DFT results

Ba₄SiCl₄ in #12, Cs_Ba defect (next to 4 Cl and 2 Si), 1 out of 12 by mBEEF (remark: doubtful: it includes the strain energy of another functional's geometry) -> substitution energy 1.33 eV
HgCd₄S₄Se in #1, As_S defect (site 4 of 4), 1 out of 12 by r²SCAN -> lattice constant a 4.202 Å, lattice constant b 5.949 Å, lattice constant c 11.14 Å, mean distance from the doped site to its 4 nearest neighbours 2.565 Å, change in volume per atom 0.620 %
Pb₄S₃Se(010) surface in #11, 8.4 Å slab by LDA -> ionization potential 4.85 eV
Sc₂YN₃ in #164, neutral v_N defect (next to 6 Sc), 24-atom cell, μi = μi(pure element) by WC (remark: doubtful: it includes the strain energy of another functional's geometry) -> formation energy 4.11 eV
Ni₅Fe₂(11-20) surface in #166, 4.9 Å slab by GGA-PBEsol -> density of states within about 0.2 eV of the Fermi level 1.496 states/eV per atom, spin polarisation near the Fermi level -72.73 %, largest spin moment on one atom 2.957 μB
Mg2Ag3In in Cmmm, neutral Ag vacancy (next to 6 Ag, 3 In and 5 Mg), 36-atom cell by r²SCAN -> density of states within about 0.4 eV of the Fermi level 0.234 states/eV per atom
Pd6Al5 in C2/m, Cd substituting for Pd (13-fold site), 1 in 18 by GGA-PBEsol (remark: doubtful: a label or description may not fit the structure that was computed) -> substitution energy 0.84 eV
SnY₄Te₄ in #12 by r2SCAN+SOC (remark: doubtful: it includes the strain energy of another functional's geometry) -> formation energy -1.53 eV per atom